First-principles data

Compound  Symmetry  System  Method  Phonon frequency below which 50% of the heat is carried for a grain size of 100 nm [cm^-1]  Phonon frequency below which 90% of the heat is carried for a grain size of 100 nm [cm^-1]
monoclinic lithium tellurite  #15  at 600 K  r2SCAN+rVV10  66  297